DFT results

compound & symmetry & case & method & remark & result & measured \\
\hline
wurtzite-stannite MgCu$_{2}$SiSe$_{4}$ & - & -3% uniaxial strain parallel to [100] & LDA & - & CBM effective mass 0.11 m_e & - \\
TaHfC2 & P63mc & - & LDA & doubtful & electronic DOS in a window of about ±0.2 eV centered on the Fermi energy 0.409 states/eV per atom & - \\
trigonal In$_{4}$Se$_{3}$S & P3m1, no. 156 & (0001) biaxial strain, ε = -2.4% & PBE0@PBE & - & calculated band gap 2.15 eV & - \\
trigonal TiSnS$_{3}$Se & P3m1, no. 156 & - & PBE+D3(BJ) & - & ΔH$_{f}$ -0.88 eV per atom & - \\
hexagonal TaWSe$_{4}$ & P-6m2, no. 187 & +1% uniaxial strain parallel to [11-20] & PBE+D3(BJ) & - & unit-cell edge length c 12.68 Å; calculated density 9.088 g/cm3; average nearest-neighbor distance 2.562 Å; distance from selenium to the closest atom in its first coordination shell 2.546 Å; d$_{max}$ from Se to its first coordination shell 2.586 Å; mean lateral strain ε$_{lat}$ -0.183 % & unstrained W0.50Ta0.50Se2 (alloy, CdCl2 type, R-3m): density 8.999 g/cm³ (powder, X-ray density) \\
trigonal Mg$_{4}$SnSiO$_{8}$ & P3m1, no. 156 & +1% uniaxial strain parallel to [0001] & PBEsol & - & mean atomic volume 11.3 Å³ per atom & - \\
monoclinic W$_{4}$Se$_{5}$Te$_{3}$ & Cm, no. 8 & (100) biaxial strain, ε = +0.8% & PBE+D3(BJ) & - & calculated band gap 0.77 eV & - \\
ZrTaNb4N6 & P3m1 & - & PBEsol & - & unit-cell parameter a 2.981 Å; unit-cell edge length c 16.55 Å; calculated density 9.489 g/cm3; average nearest-neighbor distance 2.191 Å; distance from niobium to the closest atom in its first coordination shell 2.165 Å; d$_{max}$ from Nb to its first coordination shell 2.218 Å & - \\
β-lithium aluminum oxide & - & in the LiGaO$_{2}$ lattice & PBEsol & without LO-TO splitting & ω$_{max}$(Γ) 785 cm^-1 & - \\
tetragonal Sc$_{5}$In$_{2}$N$_{7}$ & I4/mmm, no. 139 & (001) biaxial strain, ε = -0.75% & PET-OMat-S (machine-learned potential) & - & mean atomic volume 11.9 Å³ per atom & - \\
cubic Ti$_{3}$Cu & Pm-3n, no. 223 & - & PET-OMat-S (machine-learned potential) & - & polycrystalline longitudinal elastic wave velocity v$_{l}$ 5.964 km s⁻¹; speed of sound (shear waves, polycrystal) 3.334 km s⁻¹; Debye characteristic temperature from elastic data 442.7 K & - \\
hexagonal Pt$_{4}$GeSi & P-6m2, no. 187 & - & PBE & - & mean atomic volume 15.6 Å³ per atom & - \\
CdHgTe2 & Cm & Cm order with 56% unlike pairs & PBE & doubtful: it includes the strain energy of another functional's geometry & ΔH$_{f}$ -0.29 eV per atom & - \\
hexagonal CsNiGeO$_{4}$ & P6$_{3}$, no. 173 & - & PBE+U & - & unit-cell parameter a 5.562 Å; unit-cell edge length c 9.441 Å & - \\
monoclinic Ge$_{2}$CO$_{6}$ & C2, no. 5 & - & MACE-MPA-0 (machine-learned potential) & - & bulk modulus 74 GPa & - \\
ZrTi5N6 & C2/m & - & GFN1-xTB (tight binding) & without LO-TO splitting & ω$_{max}$(Γ) 476 cm^-1 & - \\
hexagonal BN (boron nitride) & P6$_{3}$/mmc, no. 194 & (0001) biaxial strain, ε = -0.5% & GLLB-SC & doubtful & directionally averaged hole effective mass (harmonic mean) 1.653 m_e & - \\
Pb2Hg3Zn3S8 & P3m1 & - & PET-OMAD-S (machine-learned potential) & - & minimum optical phonon frequency ω$_{min}$ at the Γ point (imaginary modes negative) -25.05 cm^-1 & - \\
trigonal MgZnO$_{2}$ & P3m1, no. 156 & - & LDA & - & mean atomic volume 11.5 Å³ per atom & - \\
PbSiCl6 & P312 & +2.25% shear strain between [11-20] and [0001] & PBEsol+D3 & - & calculated band gap 3.20 eV & - \\
cubic perovskite AlBiO3 & Pm-3m & - & PBEsol+D3 & doubtful & directionally averaged hole effective mass (harmonic mean) 1.270 m_e & - \\
monoclinic Cu$_{2}$Al$_{2}$S$_{3}$Se & C2, no. 5 & - & PET-OMAD-S+D3(BJ) (machine-learned potential) & - & isotropic shear modulus μ (Hill approximation) 30.42 GPa; modulus of elasticity (Hill average) 82.01 GPa & - \\
MnFeNi6 & P4/mmm & +1% biaxial strain in the (001) plane & MEAM (force field) & - & elastic strain energy 1.667 meV/atom; avg. in-plane stress (+ = tension) 2.332 GPa & - \\
YInN2 & C2/m & +2% uniaxial strain along [100], other dimensions held & PBE & - & calculated band gap 0.44 eV & - \\